Computed values

## M-type LuO4Ta in C2/c
r²SCAN results
energy of formation: -3.55 eV per atom